DFT results

an O vacancy with added F near the interface of amorphous Al2O3 on β-Ga2O3(-201), 3.1 Å into the amorphous Al2O3 from interface 1 by HISS (remark: one site in one model; a lower structure may be missing; not checked against measurements) → passivation reaction energy (negative if exothermic) exchanging atoms with F2 molecules (Fermi level at mid-gap of β-Ga2O3) -3.54 eV, passivation reaction energy (negative if exothermic) from HF, releasing 1/2 H2 (Fermi level at mid-gap of β-Ga2O3) -0.50 eV